Calculated properties

compound, system, theory, remark, highest harmonic wavenumber of H [cm-1], Bader charge of H [e]
H at an interstitial site in amorphous Ga-Zn oxide (Ga:Zn = 1:5 at. ratio), "charge -1, with H bonded to Zn at 1.60 Å, Zn at 1.74 Å, and 2.69 Å from the nearest O", r²SCAN, a learned potential made the glass; this method's wavenumbers just missed their lab check, 1738, -0.43